DFT results

- Hf2Si2O5N2 glass, reaction Hf-N + H2 → Hf-H + H-N of one molecule with one Hf-N bond, reactant complex at a single typical site: bond length 2.46 Å, Hf under attack with 5 O and 3 N neighbors, departing N with 1 Si and 3 Hf neighbors at 94°, 94° and 127° to the bond: r²SCAN+rVV10 (remark: a learned potential made the glass) partial charge of the attacked hafnium from Bader analysis 2.54 e, AIM charge on the departing nitrogen atom -1.91 e, q_Bader(attacking H of the molecule) 0.03 e, net Bader charge on the transferring H -0.07 e
- HfAl2O5 glass, reaction Hf-O + HCl → Hf-Cl + H-O of one molecule with one Hf-O bond, at one 3.89 Å bond picked for a low transition state and for a low product, with the attacked Hf bonded to 6 O, and the leaving O to 1 Al and 2 Hf at angles of 64°, 67° and 134° to the bond, in the product: r²SCAN+rVV10 (remark: a learned potential made the glass; other bonds change too; the molecule falls apart with no barrier; the attacked bond doesn't fully break) partial charge of the attacked hafnium from Bader analysis 2.60 e, AIM charge on the departing oxygen atom -1.44 e, Bader charge q of the Cl from the incoming molecule -0.71 e, net Bader charge on the transferring H 0.62 e
- HfSiO4 glass, reaction Hf-O + CH3OH → Hf-OCH3 + H-O of one molecule with one Hf-O bond, at one 2 Å bond picked for a low transition state, with the attacked Hf bonded to 6 O, and the leaving O to 1 Si and 1 Hf at an angle of 164° to the bond, at the transition state: r²SCAN+rVV10 (remark: a learned potential made the glass; other bonds change too) partial charge of the attacked hafnium from Bader analysis 2.67 e, AIM charge on the departing oxygen atom -1.50 e, Bader charge q of the O from the incoming molecule -1.24 e, net Bader charge on the transferring H 0.63 e